Calculated properties

CuCo9 (Amm2, #38) / DFT-PBE / formation energy: 0.04 eV per atom
WTeSe (Pm, #6) / PET-OMAD-S (machine-learned potential) (remark: doubtful: it includes the strain energy of another functional's geometry) / formation energy: -0.30 eV per atom